Relaxed structures from a DFT study of these cases:
- HfCl4 adsorbed on a full inhibitor layer of octylphosphonic acid (bound by OctPO3H2 → PC8H18O3* + ½ H2; 5.4 per nm²) on bare Cu(111)
- the reaction [C8H18O3P]* + HfCl4 → Cl* + [C8H18O3P]HfCl3* at a full inhibitor layer of octylphosphonic acid (bound by OctPO3H2 → PC8H18O3* + ½ H2; 5.4 per nm²) on bare Cu(111)
- the reaction HfCl4 → HfCl3* + Cl* at a full inhibitor layer of octylphosphonic acid (bound by OctPO3H2 → PC8H18O3* + ½ H2; 5.4 per nm²) on bare Cu(111)
- HfCl4 adsorbed on a full inhibitor layer of octylphosphonic acid (bound by OctPO3H2 → PC8H18O3* + ½ H2; 5.4 per nm²), less one molecule per cell, on bare Cu(111)
- the reaction [C8H17O3P]H* + HfCl4 → [C8H17O3P]HfCl3* + HCl at a full inhibitor layer of octylphosphonic acid (bound by OctPO3H2 → PC8H18O3* + ½ H2; 5.4 per nm²), less one molecule per cell, on bare Cu(111)
- the reaction HfCl4 → HfCl3* + Cl* at a full inhibitor layer of octylphosphonic acid (bound by OctPO3H2 → PC8H18O3* + ½ H2; 5.4 per nm²), less one molecule per cell, on bare Cu(111)

They can include metastable forms and reference structures, such as a clean host or a free molecule. Learned potentials proposed many of the starting structures, and made any amorphous part.

A slab (C56Cu108H126O21P7), relaxed in r2SCAN+rVV10 with the first 54 atoms held:
318
Lattice="13.0813 0 0 -6.5407 11.3288 0 0 0 32.5" pbc="T T F"
Cu 2.907 0 6
Cu 7.267 0 6
Cu 11.628 0 6
Cu 0.727 1.259 6
Cu 5.087 1.259 6
Cu 9.448 1.259 6
Cu -1.454 2.518 6
Cu 2.907 2.518 6
Cu 7.267 2.518 6
Cu 0.727 3.776 6
Cu 5.087 3.776 6
Cu 9.448 3.776 6
Cu -1.454 5.035 6
Cu 2.907 5.035 6
Cu 7.267 5.035 6
Cu -3.634 6.294 6
Cu 0.727 6.294 6
Cu 5.087 6.294 6
Cu -1.454 7.553 6
Cu 2.907 7.553 6
Cu 7.267 7.553 6
Cu -3.634 8.811 6
Cu 0.727 8.811 6
Cu 5.087 8.811 6
Cu -5.814 10.07 6
Cu -1.453 10.07 6
Cu 2.907 10.07 6
Cu 1.454 0 8.056
Cu 5.814 0 8.056
Cu 10.174 0 8.056
Cu -0.727 1.259 8.056
Cu 3.634 1.259 8.056
Cu 7.994 1.259 8.056
Cu 1.454 2.518 8.056
Cu 5.814 2.518 8.056
Cu 10.174 2.518 8.056
Cu -0.727 3.776 8.056
Cu 3.634 3.776 8.056
Cu 7.994 3.776 8.056
Cu -2.907 5.035 8.056
Cu 1.454 5.035 8.056
Cu 5.814 5.035 8.056
Cu -0.727 6.294 8.056
Cu 3.634 6.294 8.056
Cu 7.994 6.294 8.056
Cu -2.907 7.553 8.056
Cu 1.454 7.553 8.056
Cu 5.814 7.553 8.056
Cu -5.087 8.811 8.056
Cu -0.727 8.811 8.056
Cu 3.634 8.811 8.056
Cu -2.907 10.07 8.056
Cu 1.454 10.07 8.056
Cu 5.814 10.07 8.056
Cu 4.333 0.008 10.117
Cu 2.171 1.235 10.087
Cu 10.909 1.24 10.116
Cu 6.525 1.26 10.121
Cu -0.012 2.52 10.096
Cu 4.351 2.492 10.088
Cu 8.705 2.511 10.116
Cu 10.891 3.731 10.106
Cu 2.174 3.775 10.115
Cu 6.533 3.751 10.099
Cu 0.008 5.013 10.086
Cu 4.349 5.034 10.1
Cu 8.721 5.011 10.082
Cu -2.193 6.292 10.094
Cu 6.533 6.292 10.103
Cu -0.016 7.544 10.076
Cu 4.341 7.524 10.141
Cu 8.71 7.559 10.096
Cu -2.192 8.799 10.098
Cu 2.176 8.775 10.129
Cu 6.541 8.794 10.141
Cu 4.337 10.048 10.074
Cu -0.005 10.051 10.075
Cu 2.177 11.308 10.086
Cu 6.521 11.282 10.104
Cu 2.187 6.271 10.155
Cu -4.375 10.064 10.177
Cu 0.707 1.232 12.033
Cu -1.466 5.016 12.047
Cu 9.417 1.222 12.086
Cu 2.881 2.489 12.075
Cu 5.068 3.745 12.057
Cu 7.252 4.986 12.062
Cu 0.68 6.263 12.077
Cu 9.431 6.254 12.071
Cu -1.495 7.52 12.144
Cu 0.667 8.841 12.118
Cu 5.047 8.78 12.083
Cu -1.443 10.1 12.056
Cu 2.845 10.062 12.141
Cu 0.726 11.305 12.092
Cu 5.045 11.305 12.119
Cu 2.874 0.02 12.231
Cu 5.1 1.258 12.183
Cu 7.279 2.503 12.196
Cu 11.627 2.461 12.194
Cu 0.713 3.761 12.16
Cu 9.489 3.773 12.155
Cu 2.912 5.004 12.208
Cu 5.118 6.278 12.162
Cu 2.878 7.53 12.236
Cu 7.285 7.557 12.157
Cu -3.584 8.838 12.159
Cu 7.259 10.059 12.243
O 0.075 7.545 13.72
O 4.495 10.022 13.744
O 8.217 6.744 13.867
O 5.086 1.38 14.14
O 3.512 4.379 14.074
O 5.396 6.059 14.143
O -3.004 8.434 14.109
O -1.116 2.047 14.246
O 7.43 2.656 14.19
O 0.702 3.792 14.16
O 9.635 3.947 14.204
O 2.544 7.735 14.212
O 6.968 10.093 14.221
O 2.771 0.322 14.252
H 10.535 1.66 14.704
H 5.509 7.465 14.745
H 1.059 5.169 14.829
P -3.816 7.339 14.81
P 1.181 7.414 14.794
H -2.26 9.62 14.776
P 5.603 9.753 14.79
P 4.144 0.488 14.916
O 9.553 1.512 14.888
P 8.764 2.882 14.874
H 6.067 3.323 14.918
P 4.6 5.006 14.933
H 9.995 5.292 14.865
H 1.56 1.139 14.996
P -0.002 2.75 15.024
O -1.73 10.4 15.129
O -2.873 6.179 15.303
O 5.536 8.289 15.33
O 1.125 5.98 15.422
O 5.55 3.907 15.537
O 0.996 1.698 15.616
H 0.65 9.468 15.849
H 7.894 8.836 15.943
H 11.806 0.389 16.071
H -1.289 4.386 16.095
H 3.417 6.632 16.14
C 0.798 8.446 16.211
C -4.511 8.054 16.29
C 5.292 10.656 16.306
H 3.431 2.141 16.399
C 4.03 5.784 16.443
H -1.313 8.065 16.38
C -0.598 3.624 16.473
H 7.781 4.245 16.471
H 3.151 10.576 16.506
C 3.909 1.17 16.554
C 8.432 3.37 16.557
H 7.21 6.422 16.65
H 7.026 1.742 16.788
H 1.693 8.451 16.843
H -3.683 8.563 16.796
H 0.265 4.181 16.854
H 2.524 4.305 16.898
H 4.926 6.206 16.911
H 6.182 10.499 16.928
H -4.322 11.203 16.932
H 4.895 1.375 16.98
H 9.359 3.711 17.022
C -0.42 7.953 16.999
H 3.972 9.109 17.02
C 4.03 10.203 17.042
H 10.991 2.25 17.225
H -0.32 6.88 17.188
C 7.879 7.069 17.228
C 7.746 2.295 17.401
C 3.292 4.881 17.425
C 3.067 0.295 17.483
C -1.238 2.826 17.602
H 8.487 1.561 17.74
H 8.631 6.416 17.687
H 6.231 8.293 17.832
H -2.876 10.773 17.831
H 3.989 4.151 17.854
H -0.527 2.093 17.999
H 1.884 6.354 18.084
H 6.224 3.563 18.188
H -0.748 9.747 18.158
H 1.976 1.948 18.282
H -2.345 4.543 18.287
C 7.078 7.786 18.308
C -0.611 8.671 18.33
H 10.603 0.429 18.542
C 2.644 5.701 18.532
H -2.714 8.24 18.539
C 4.005 10.665 18.493
C 7.032 2.934 18.583
C 2.54 1.09 18.668
C -1.707 3.759 18.717
H 7.695 8.576 18.757
H 1.869 10.581 18.753
H 0.301 8.571 18.931
H 6.01 6.028 18.967
H 3.396 6.368 18.977
H 4.904 10.293 19.002
H -5.745 11.215 19.031
H 5.826 1.217 19.103
H 7.72 3.62 19.096
H -0.842 4.291 19.133
C -1.792 8.115 19.119
H 3.381 1.51 19.236
H 1.311 4.143 19.182
H -1.666 7.03 19.241
H 2.699 9.092 19.158
C 2.77 10.186 19.241
H 9.803 2.462 19.405
C 6.564 6.868 19.409
C 1.648 0.285 19.6
C 6.465 1.958 19.602
C 2.005 4.865 19.63
C 10.622 3.053 19.834
H 7.415 6.42 19.941
H 4.806 8.015 19.87
H -4.345 10.739 19.979
H 7.283 1.389 20.063
H 2.773 4.263 20.133
H 4.83 3.211 20.2
H 0.476 6.284 20.155
H 11.285 2.329 20.329
H 0.628 2.005 20.382
H 9.363 4.711 20.364
C 5.67 7.596 20.403
H -2.077 9.843 20.372
C -1.982 8.754 20.488
H -4.095 8.359 20.614
C 5.666 2.683 20.677
C 1.27 5.715 20.658
C 2.765 10.573 20.713
H 9.392 0.336 20.807
C 1.135 1.111 20.77
H 6.212 8.46 20.812
C 10.045 4.012 20.866
H 0.629 10.514 20.976
H 12.393 0.023 21.117
H 6.292 3.467 21.125
H 4.616 5.866 21.135
H 1.963 6.463 21.065
H -1.083 8.595 21.096
C -3.199 8.217 21.232
H 3.66 10.16 21.196
H 4.527 0.976 21.341
H -2.234 4.63 21.288
H 1.434 9.006 21.348
H 1.988 1.483 21.352
H -0.026 4.166 21.401
H -3.097 7.131 21.364
C 5.177 6.718 21.545
C 1.524 10.096 21.454
H 8.536 2.646 21.562
C 0.186 0.357 21.691
C 5.131 1.783 21.78
C 0.67 4.913 21.803
C 9.304 3.303 21.991
H 3.456 7.914 22.014
H 6.039 6.285 22.07
H -5.865 10.774 22.056
H 5.97 1.288 22.285
H 3.452 3.02 22.288
H 1.46 4.339 22.304
H -0.851 6.341 22.327
H 7.934 4.894 22.435
H -3.516 9.957 22.447
H -0.736 2.116 22.504
H 9.997 2.642 22.528
C 4.304 7.464 22.545
C -3.42 8.873 22.589
H 7.531 8.474 22.713
C 4.295 2.542 22.803
C -0.05 5.78 22.827
C -0.277 1.193 22.877
C 1.523 10.457 22.934
H 8.164 0.217 23.039
C 8.647 4.259 22.977
H 4.873 8.303 22.965
H 10.923 0.175 23.215
H 4.892 3.362 23.218
H 0.65 6.532 23.209
H -2.53 8.728 23.211
H -0.629 10.409 23.202
H 3.202 5.742 23.263
C -4.647 8.336 23.314
H 9.407 4.936 23.384
H 2.411 10.026 23.41
H 3.163 0.843 23.533
H 0.597 1.509 23.458
H 8.534 7.265 23.51
H -1.34 4.23 23.628
H 0.176 8.892 23.591
H 7.179 2.85 23.723
C 3.793 6.57 23.665
C 0.269 9.98 23.654
C 11.819 0.458 23.773
C 3.78 1.656 23.927
C -0.624 4.976 23.985
C 7.939 3.534 24.112
H 4.623 6.137 24.229
H 5.721 10.869 24.171
H -4.804 8.839 24.271
H 3.163 7.12 24.368
H 4.609 1.2 24.475
H 0.167 4.44 24.516
H 11.505 1.071 24.62
H 3.174 2.218 24.641
H 8.646 2.939 24.695
H -1.14 5.615 24.706
H 0.278 10.254 24.71
H 7.444 4.229 24.794

A slab (C56Cu108H126O21P7), relaxed in r2SCAN+rVV10 with the first 54 atoms held:
318
Lattice="13.0813 0 0 -6.5407 11.3288 0 0 0 32.5" pbc="T T F"
Cu 2.907 0 6
Cu 7.267 0 6
Cu 11.628 0 6
Cu 0.727 1.259 6
Cu 5.087 1.259 6
Cu 9.448 1.259 6
Cu -1.454 2.518 6
Cu 2.907 2.518 6
Cu 7.267 2.518 6
Cu 0.727 3.776 6
Cu 5.087 3.776 6
Cu 9.448 3.776 6
Cu -1.454 5.035 6
Cu 2.907 5.035 6
Cu 7.267 5.035 6
Cu -3.634 6.294 6
Cu 0.727 6.294 6
Cu 5.087 6.294 6
Cu -1.454 7.553 6
Cu 2.907 7.553 6
Cu 7.267 7.553 6
Cu -3.634 8.811 6
Cu 0.727 8.811 6
Cu 5.087 8.811 6
Cu -5.814 10.07 6
Cu -1.453 10.07 6
Cu 2.907 10.07 6
Cu 1.454 0 8.056
Cu 5.814 0 8.056
Cu 10.174 0 8.056
Cu -0.727 1.259 8.056
Cu 3.634 1.259 8.056
Cu 7.994 1.259 8.056
Cu 1.454 2.518 8.056
Cu 5.814 2.518 8.056
Cu 10.174 2.518 8.056
Cu -0.727 3.776 8.056
Cu 3.634 3.776 8.056
Cu 7.994 3.776 8.056
Cu -2.907 5.035 8.056
Cu 1.454 5.035 8.056
Cu 5.814 5.035 8.056
Cu -0.727 6.294 8.056
Cu 3.634 6.294 8.056
Cu 7.994 6.294 8.056
Cu -2.907 7.553 8.056
Cu 1.454 7.553 8.056
Cu 5.814 7.553 8.056
Cu -5.087 8.811 8.056
Cu -0.727 8.811 8.056
Cu 3.634 8.811 8.056
Cu -2.907 10.07 8.056
Cu 1.454 10.07 8.056
Cu 5.814 10.07 8.056
Cu 2.184 1.237 10.091
Cu 6.538 1.246 10.117
Cu 10.899 1.24 10.128
Cu -0.024 2.506 10.082
Cu 4.359 2.497 10.119
Cu 8.705 2.518 10.133
Cu 6.544 3.748 10.097
Cu 2.178 3.766 10.113
Cu -0.009 4.993 10.094
Cu 4.342 5.027 10.096
Cu 8.714 5.015 10.079
Cu -2.166 6.267 10.076
Cu 2.179 6.26 10.105
Cu 6.529 6.278 10.093
Cu 0.009 7.535 10.089
Cu 4.366 7.542 10.116
Cu 8.71 7.555 10.063
Cu -2.199 8.808 10.103
Cu 2.155 8.804 10.132
Cu 6.522 8.811 10.086
Cu 0.002 10.041 10.108
Cu -4.37 10.069 10.128
Cu 4.316 10.059 10.112
Cu -2.198 11.319 10.096
Cu 2.17 11.306 10.112
Cu 6.516 11.298 10.112
Cu 10.89 3.757 10.167
Cu 0.717 1.215 12.036
Cu -3.623 6.298 12.032
Cu 9.407 1.241 12.104
Cu 5.066 1.261 12.139
Cu 2.923 2.497 12.119
Cu 0.709 3.736 12.1
Cu 5.086 3.744 12.071
Cu 7.287 5.036 12.075
Cu 0.749 6.247 12.068
Cu 5.069 6.317 12.145
Cu -1.487 7.548 12.067
Cu 2.888 7.525 12.096
Cu 7.25 7.52 12.062
Cu -3.593 8.785 12.142
Cu 5.044 8.783 12.115
Cu -1.455 10.045 12.078
Cu 7.254 10.066 12.141
Cu 0.712 11.305 12.115
Cu 7.248 2.484 12.223
Cu 11.583 2.48 12.197
Cu 9.434 3.802 12.186
Cu -1.466 5.047 12.17
Cu 2.888 5.018 12.206
Cu 0.68 8.727 12.235
Cu 2.79 10.043 12.209
Cu -3.661 11.327 12.204
Cu 5.048 11.316 12.16
O 5.455 5.031 13.735
O -4.955 8.817 13.68
O 1.228 2.671 13.789
O -0.184 5.6 13.805
O 5.22 10.044 13.783
O -1.07 11.31 13.791
O 9.016 4.294 14.154
O 2.705 10.078 14.226
O 3.004 0.042 14.345
O -1.226 2.235 14.257
O 3.002 4.896 14.337
O -0.099 8.1 14.29
O 7.11 2.587 14.376
H 8.805 5.874 14.63
H 1.52 0.369 14.825
P 0.204 2.113 14.775
H 10.381 2.147 14.78
H 5.59 2.829 14.822
P 4.424 4.634 14.801
O 6.46 7.298 14.83
H -1.279 8.917 14.762
P 4.073 9.786 14.794
P -2.154 10.949 14.821
P 8.406 3.134 14.947
P 0.017 6.69 14.874
P 7.827 7.905 14.889
O 0.567 0.604 15.048
O 9.428 1.941 15.021
O 8.956 6.799 14.966
O 4.642 3.088 15.05
H 2.05 5.878 15.06
H 5.121 7.909 15.068
O -2.13 9.397 15.06
O 4.178 8.279 15.227
O 1.401 6.467 15.567
H 10.924 0.481 15.911
H -2.118 6.959 15.877
H -1.463 5.358 16.085
H 0.24 3.991 16.222
C -1.211 6.423 16.16
H 4.334 6.446 16.32
H -5.529 9.759 16.341
C 4.402 10.778 16.254
C 4.816 0.341 16.409
H 4.588 1.406 16.358
C 0.279 2.91 16.378
C 4.747 5.439 16.375
H 5.832 5.56 16.418
C -5.007 8.8 16.414
H 5.905 0.242 16.489
H -3.939 9.008 16.487
H 5.435 10.57 16.55
C 8.242 3.735 16.634
H 7.639 4.648 16.616
H 2.381 3.015 16.764
H -0.645 2.616 16.891
H 9.26 4.057 16.889
H 1.684 1.446 17.099
H 2.469 10.219 17.094
C 1.508 2.522 17.195
H 8.026 1.722 17.408
C 3.445 10.578 17.44
H 7.979 6.956 17.533
H -3.499 11.063 17.486
H 4.409 3.652 17.562
C 4.236 4.732 17.63
C -0.785 6.753 17.59
H 6.5 7.899 17.591
C 7.592 7.981 17.612
C -2.411 11.035 17.616
C 7.733 2.742 17.681
H 6.637 2.752 17.702
H 3.154 4.873 17.72
H -0.748 7.84 17.731
H -2.139 9.976 17.685
H 0.229 6.384 17.771
H 9.804 0.225 17.906
H 4.127 8.634 18.075
H -1.767 5.037 18.412
H -2.756 6.485 18.44
C 4.012 9.639 18.499
C -1.733 6.119 18.601
C 1.361 2.851 18.678
H 4.236 1.48 18.82
H 1.03 3.891 18.808
H 6.015 5.128 18.76
H 5.025 9.982 18.757
C 4.497 0.417 18.91
C 4.931 5.268 18.876
H 4.777 6.351 18.945
C 8.05 8.574 18.934
H -3.937 8.654 18.929
H 5.585 0.385 19.045
H -0.61 1.996 19.005
H 9.389 2.97 19.022
H -5.406 9.603 19.024
C 8.295 3.069 19.063
H 0.72 0.871 19.183
H 2.344 2.782 19.159
H 8.102 4.124 19.302
C 0.409 1.902 19.401
H 2.215 9.109 19.57
C 3.185 9.575 19.779
H 7.869 1.131 19.893
H 4.552 3.504 20.037
C -1.32 6.349 20.047
H 7.908 6.719 20.013
H -3.816 11.16 19.98
C 7.609 7.768 20.145
H 2.971 10.598 20.12
C -2.73 11.159 20.136
C 7.756 2.186 20.179
C 4.478 4.592 20.163
H -0.266 6.063 20.169
H 6.515 7.762 20.202
H -2.442 10.106 20.245
H 6.677 2.355 20.292
H 3.416 4.805 20.342
H -1.372 7.421 20.282
H 4.138 7.811 20.558
H -2.136 4.5 20.776
C 0.381 2.097 20.911
C 3.915 8.832 20.892
C -2.166 5.565 21.041
H -3.217 5.868 20.951
H 4.886 9.319 21.045
H -0.071 3.068 21.156
H 6.365 4.861 21.151
H 11.688 0.916 21.271
H 3.816 1.626 21.311
H 1.412 2.138 21.287
H 0.109 0.022 21.376
C 4.132 0.58 21.419
H 9.534 2.279 21.384
C 5.3 5.005 21.377
H -3.793 8.227 21.402
C 8.194 8.304 21.443
C 8.452 2.422 21.513
H 1.244 8.115 21.513
H -5.104 9.377 21.519
H 5.22 0.606 21.561
C -0.359 0.982 21.637
H 5.178 6.08 21.558
H 8.323 3.47 21.813
H 2.322 6.815 21.985
C 3.18 8.769 22.227
H 8.098 0.461 22.318
C 1.986 7.822 22.264
H 5.113 3.165 22.471
C -1.707 5.737 22.48
H 2.846 9.778 22.504
H -4.149 11.258 22.506
C 7.96 1.506 22.626
C 4.955 4.236 22.645
H -0.656 5.428 22.559
H 7.805 6.517 22.573
H -1.729 6.803 22.745
C 7.684 7.601 22.69
C -3.063 11.313 22.658
H 6.88 1.641 22.76
H 6.603 7.77 22.788
H -2.726 10.277 22.786
H 3.886 4.352 22.869
H 3.885 8.463 23.01
C -0.362 1.139 23.151
H 10.571 3.887 23.201
H -0.921 2.043 23.421
H 9.496 5.251 23.401
H 0.665 1.308 23.494
C -2.536 4.945 23.48
H 4.564 11.072 23.537
H 6.843 4.6 23.592
C 1.339 7.789 23.643
H 6.17 10.356 23.639
H 0.511 7.082 23.692
H 9.742 1.698 23.814
H 3.398 1.8 23.802
C 5.778 4.68 23.846
C 3.769 0.776 23.924
H -3.617 7.871 23.857
H 0.952 8.775 23.914
C 5.591 11.257 23.863
H 4.855 0.865 24.044
C 8.656 1.734 23.962
H 5.596 5.744 24.03
C 8.388 8.06 23.96
H -4.797 9.146 24.054
H 8.433 2.747 24.316
H 2.069 7.502 24.406
H 1.993 11.032 24.706
H 12.118 0.058 24.947
C -2.059 5.111 24.915
C 8.253 0.713 25.017
H 5.755 2.828 24.972
H -1.021 4.784 25.023
H 2.081 0.077 25.096
C 5.5 3.881 25.11
C 3.169 0.157 25.178
H 7.172 0.719 25.178
H -2.109 6.158 25.227
H 7.996 6.302 25.171
C 7.869 7.386 25.222
H -2.982 10.478 25.342
H 4.442 3.93 25.383
H 6.804 7.586 25.363
H 10.416 4.529 25.612
H 8.734 0.911 25.976
H 6.08 4.257 25.956
H 3.392 0.752 26.066
H 8.394 7.741 26.111

A slab (C56Cl4Cu108H126HfO21P7), relaxed in r2SCAN+rVV10 with the first 54 atoms held:
323
Lattice="13.0813 0 0 -6.5407 11.3288 0 0 0 37.5" pbc="T T F"
Cu 2.907 0 6
Cu 7.267 0 6
Cu 11.628 0 6
Cu 0.727 1.259 6
Cu 5.087 1.259 6
Cu 9.448 1.259 6
Cu -1.454 2.518 6
Cu 2.907 2.518 6
Cu 7.267 2.518 6
Cu 0.727 3.776 6
Cu 5.087 3.776 6
Cu 9.448 3.776 6
Cu -1.454 5.035 6
Cu 2.907 5.035 6
Cu 7.267 5.035 6
Cu -3.634 6.294 6
Cu 0.727 6.294 6
Cu 5.087 6.294 6
Cu -1.454 7.553 6
Cu 2.907 7.553 6
Cu 7.267 7.553 6
Cu -3.634 8.811 6
Cu 0.727 8.811 6
Cu 5.087 8.811 6
Cu -5.814 10.07 6
Cu -1.453 10.07 6
Cu 2.907 10.07 6
Cu 1.454 0 8.056
Cu 5.814 0 8.056
Cu 10.174 0 8.056
Cu -0.727 1.259 8.056
Cu 3.634 1.259 8.056
Cu 7.994 1.259 8.056
Cu 1.454 2.518 8.056
Cu 5.814 2.518 8.056
Cu 10.174 2.518 8.056
Cu -0.727 3.776 8.056
Cu 3.634 3.776 8.056
Cu 7.994 3.776 8.056
Cu -2.907 5.035 8.056
Cu 1.454 5.035 8.056
Cu 5.814 5.035 8.056
Cu -0.727 6.294 8.056
Cu 3.634 6.294 8.056
Cu 7.994 6.294 8.056
Cu -2.907 7.553 8.056
Cu 1.454 7.553 8.056
Cu 5.814 7.553 8.056
Cu -5.087 8.811 8.056
Cu -0.727 8.811 8.056
Cu 3.634 8.811 8.056
Cu -2.907 10.07 8.056
Cu 1.454 10.07 8.056
Cu 5.814 10.07 8.056
Cu 2.192 1.231 10.085
Cu 6.536 1.24 10.138
Cu 10.88 1.263 10.096
Cu -0.026 2.513 10.088
Cu 4.37 2.502 10.138
Cu 8.698 2.518 10.134
Cu 2.163 3.756 10.097
Cu 6.526 3.753 10.127
Cu -0.009 5.006 10.138
Cu 4.358 5.023 10.085
Cu 8.723 5.014 10.112
Cu -2.182 6.252 10.108
Cu 2.177 6.273 10.071
Cu 6.544 6.288 10.093
Cu 0.007 7.54 10.094
Cu 8.721 7.533 10.096
Cu 4.364 7.551 10.116
Cu -2.205 8.802 10.109
Cu 2.172 8.8 10.085
Cu 6.514 8.797 10.106
Cu -4.364 10.046 10.117
Cu 4.339 10.042 10.121
Cu -0.012 10.064 10.077
Cu -2.199 11.319 10.103
Cu 2.171 11.318 10.091
Cu 6.533 11.319 10.068
Cu 10.897 3.767 10.181
Cu 0.726 1.217 12.026
Cu 9.427 1.231 12.113
Cu 2.911 2.479 12.102
Cu 2.89 4.998 12.081
Cu 7.255 5.038 12.094
Cu -3.607 6.272 12.125
Cu 0.728 6.279 12.115
Cu 5.103 6.286 12.099
Cu -1.457 7.541 12.072
Cu 2.924 7.543 12.06
Cu 7.232 7.538 12.099
Cu 0.685 8.761 12.106
Cu -1.473 10.026 12.082
Cu 2.92 10.063 12.136
Cu 7.213 10.077 12.082
Cu 0.723 11.327 12.122
Cu 5.077 11.313 12.065
Cu 5.039 1.23 12.174
Cu 7.208 2.506 12.202
Cu 11.605 2.476 12.173
Cu 0.732 3.744 12.159
Cu 5.054 3.777 12.174
Cu 9.428 3.772 12.188
Cu -3.644 8.772 12.17
Cu -3.693 11.288 12.186
Cu -1.418 5.041 12.251
Cu 5.067 8.807 12.257
O 1.117 2.493 13.83
O 8.087 8.339 13.83
O -1.275 11.199 13.827
O 4.659 4.662 13.998
Cl 1.419 9.965 13.954
Cl 2.409 6.643 14.11
O 11.784 1.941 14.185
O 9.309 3.819 14.239
O -0.891 5.256 14.196
O 4.784 9.127 14.205
O 7.192 2.391 14.319
O -3.713 11.055 14.308
O 9.417 6.32 14.388
O 9.425 1.321 14.547
H 10.432 1.519 14.522
H 9.327 5.311 14.483
H 1.449 0.009 14.686
P 0.12 1.774 14.737
O 0.457 0.244 14.779
H 5.729 2.292 14.818
O 6.92 6.286 14.826
P 8.138 7.175 14.826
O -2.29 9.089 14.823
P -2.328 10.669 14.804
P 8.588 2.625 14.863
O 4.758 2.381 15.076
H -1.462 8.597 15.081
P 4.342 3.877 15.244
P -0.557 5.886 15.512
H 5.863 7.075 15.543
O -0.368 7.449 15.513
O 2.827 3.701 15.582
H 2.207 4.463 15.64
P 4.55 8.895 15.668
H 4.794 11.166 15.999
O 0.83 5.492 16.112
O 3.071 8.713 16.082
O 5.278 7.62 16.192
C 0.08 2.34 16.444
H 0.254 3.416 16.448
H 6.212 4.466 16.54
H -2.712 5.866 16.53
Hf 1.555 7.5 16.454
C 8.449 7.818 16.48
H -3.566 8.04 16.539
H 7.938 8.786 16.526
C -1.964 11.211 16.476
H -0.868 11.248 16.527
H 4.227 0.909 16.551
C 8.664 2.871 16.635
C 5.086 10.315 16.621
H 6.177 10.306 16.621
H -1.846 4.353 16.701
C 5.133 4.483 16.72
H -0.962 2.18 16.753
H 9.741 2.962 16.823
H 8.246 3.86 16.848
C -1.743 5.438 16.782
H 4.855 5.529 16.857
H 8.33 0.809 17.228
H 2.045 1.846 17.202
H 0.843 0.581 17.437
C 0.997 1.665 17.46
H -2.167 9.34 17.536
C 8.089 1.818 17.58
H 6.997 1.89 17.605
H 8.419 5.931 17.562
H 6.911 6.825 17.625
H -3.593 10.371 17.634
C -2.497 10.378 17.636
C 7.996 6.939 17.65
H 4.967 2.604 17.792
C 4.726 3.662 17.945
Cl 0.61 9.103 17.945
H 3.431 10.537 17.98
C 4.524 10.498 18.027
H 3.641 3.721 18.069
C -1.283 5.834 18.185
Cl 2.654 6.362 18.239
H -0.209 5.645 18.286
H -1.418 6.911 18.33
H 11.395 0.159 18.375
H 9.764 1.89 18.909
C 0.695 2.191 18.861
H 0.958 3.256 18.917
H 4.446 8.511 18.861
H -0.89 11.051 18.877
C 8.677 2.043 18.971
H -0.389 2.134 19.034
C 8.418 7.544 18.984
H -4.946 8.605 19.002
H 6.016 9.289 19.026
C -1.975 10.932 18.957
H 4.161 0.608 19.115
H -1.866 3.99 19.116
H 6.489 4.059 19.113
H -3.569 7.534 19.06
C 4.934 9.467 19.074
C 5.4 4.157 19.212
H 8.547 3.097 19.251
C -1.987 5.066 19.292
H 5.199 5.229 19.331
H 10.016 5.26 19.269
H 8.206 0.108 19.792
H 2.487 1.496 19.823
H 1.157 0.352 19.869
H -2.042 9.009 19.905
C 1.403 1.42 19.962
C 8.128 1.163 20.082
H 7.058 1.361 20.223
H 8.028 5.777 20.166
H 6.724 6.947 20.173
C 7.818 6.855 20.203
C -2.287 10.049 20.156
H 5.073 2.333 20.308
H -3.363 10.069 20.368
H 3.511 10.324 20.419
C 4.933 3.412 20.453
C 4.551 9.976 20.463
H 3.852 3.561 20.579
H -0.345 5.215 20.668
C -1.425 5.417 20.662
H 4.062 7.107 20.704
H 5.159 10.864 20.686
H -1.528 6.498 20.829
H 2.735 8.159 21.121
H 9.95 1.272 21.21
H -0.435 10.326 21.198
C 8.875 1.403 21.39
C 1.051 1.896 21.365
C -1.506 10.441 21.402
H -0.037 1.845 21.509
H 1.324 2.955 21.472
H -3.636 7.351 21.513
C 8.352 7.433 21.507
C 3.709 7.796 21.479
H 8.138 8.51 21.536
H 4.88 0.179 21.612
H -1.947 3.58 21.649
H 6.746 3.721 21.554
C 4.664 8.98 21.611
H 8.75 2.451 21.693
C 5.667 3.852 21.709
H 5.697 8.622 21.7
C -2.093 4.658 21.796
H 9.904 4.824 21.753
H 2.852 5.178 21.846
H 5.515 4.929 21.858
H 1.997 10.775 22.221
H 2.83 1.099 22.27
H 1.533 6.253 22.3
H 1.445 0.025 22.35
C 1.746 1.078 22.445
H -1.776 8.557 22.404
C 8.452 0.495 22.534
H 4.445 9.509 22.547
C 2.511 5.879 22.614
C -1.882 9.627 22.632
H 7.391 0.657 22.761
H 5.385 2.024 22.808
H 8.012 5.705 22.753
C 7.797 6.782 22.766
H 6.703 6.866 22.774
C 3.499 7.026 22.777
H -2.944 9.783 22.863
C 5.251 3.102 22.966
H 4.178 3.252 23.147
H 4.46 6.641 23.14
H -0.497 4.884 23.224
C -1.579 5.058 23.172
H -1.719 6.139 23.307
H 10.343 0.592 23.544
H 2.375 5.321 23.543
H 3.14 7.715 23.551
H 0.014 9.769 23.623
C 9.281 0.715 23.793
C 1.463 1.556 23.862
C -1.039 9.961 23.854
H 0.381 1.541 24.042
H 1.772 2.605 23.955
H 7.111 3.395 23.995
H -3.629 7.301 24.031
C 8.361 7.398 24.04
H 8.158 8.476 24.033
H 9.167 1.754 24.119
H -1.112 11.037 24.054
H 11.026 3.241 24.205
C 6.04 3.532 24.195
H 9.727 4.416 24.194
C -2.267 4.311 24.305
H 5.898 4.606 24.353
H 2.485 10.061 24.634
H 3.258 0.726 24.746
C 2.177 0.711 24.908
H -1.335 8.104 24.929
H -4.689 10.997 24.852
C 2.368 11.106 24.933
C -1.442 9.179 25.096
H 1.327 11.247 25.233
H 5.829 1.697 25.331
C 7.801 6.78 25.313
H 8.019 5.71 25.359
H 6.715 6.898 25.361
H -2.486 9.371 25.359
C 5.652 2.769 25.453
H 4.591 2.902 25.68
C -1.844 4.796 25.684
H -0.763 4.702 25.816
H -2.103 5.849 25.823
H 2.994 11.273 25.812
H 1.986 1.066 25.922
H -0.825 9.444 25.956
H 8.227 7.245 26.205
H 6.224 3.102 26.321
H -2.329 4.228 26.479
